Computed values

Calculations on the (101) surface of RuRh4Al5 (space group P4/mmm) (5.8 Å film) with HSE06 (remark: doubtful: it includes the strain energy of another functional's geometry) yield a surface energy per unit area of 2.90 J m⁻².
With HSE12+SOC, we obtain for a (11-20) film of MgZnIn (about 9 Å thick, with Sn for the outermost In) an average DOS within approximately ±0.2 eV of the Fermi level of 0.426 states/eV per atom.
With PBEsol, we obtain for V_Ca× (16-fold site) in Ag₂Ca₃Pd₇ (space group C2/m, monoclinic) (36-atom cell, chemical potentials of the pure elements) (remark: doubtful: it relaxed to a cell whose proportions differ from the given one's by over 8%) an E_f of 3.36 eV.
Calculations on BiCs₃KO₁₂Ta₃ (space group R3̄m, rhombohedral) with r²SCAN yield a mean atomic volume of 14.1 Å^3/atom.
Calculations on a neutral S vacancy (site 4 of 7) in CdZn7S7Se (space group P3m1) (48-atom cell) with PBEsol yield a computed widest band gap in the vicinity of the Fermi level of 0.750 eV and a computed energy gap between occupied and unoccupied states of 0.750 eV.
With r2SCAN0, we obtain for a neutral As vacancy in CsRb2Ag3As2 (space group R-3m) (32-atom cell) a largest atomic spin magnetic moment of 0.045 Bohr magnetons.
With HISS, we obtain for CuNi₂Sn₄(101̄1) surface (space group R3̄m, rhombohedral) (film thickness 10.7 Å) a computed band gap of 0.00 eV.
Calculations on Ni₂P₂Sr (space group I4/mmm, tetragonal) with r2SCAN-L yield an average DOS within approximately ±0.2 eV of the Fermi level of 0.632 states/eV per atom.
With r2SCAN+D3(BJ)-ATM, we obtain for LuO₆ScY₂(112̄0) surface (space group P6̄m2, hexagonal) (film thickness 5.4 Å) a surface energy per unit area of 1.60 J m⁻².
Calculations on O₆ScSr₂Ta (space group C2/m, monoclinic) with DD-r2SCANH yield a computed widest band gap in the vicinity of the Fermi level of 5.986 eV and a computed energy gap between occupied and unoccupied states of 5.986 eV.
With HSEsol, we obtain for the (101) surface of Ti2Ni (space group I4/mcm) (13.2 Å film) (remark: doubtful: it includes the strain energy of another functional's geometry) a surface energy per unit area of 2.27 J m⁻².
With HSE06, we obtain for As₃Sc₂Ti (space group I4/mmm, tetragonal) (remark: doubtful: it includes the strain energy of another functional's geometry) a formation enthalpy of -1.36 eV per atom.